Calculated properties

When orthorhombic Mo$_3$Mn$_6$InSi$_2$ (space group Immm) is calculated with r2SCAN meta-GGA, the formation energy is -0.01 eV/atom.

We ran r2SCAN meta-GGA on CuMgGe3N5 (space group P21/c) and found that its magnetic moment is 0.00 μB/atom.